DFT results

Cu₂ZnGeSe₂S₂ (C2) / r²SCAN+rVV10 / energy of mixing from Cu2ZnGeSe4 and Cu2ZnGeS4 in the I-42m structure: 3.555 meV/atom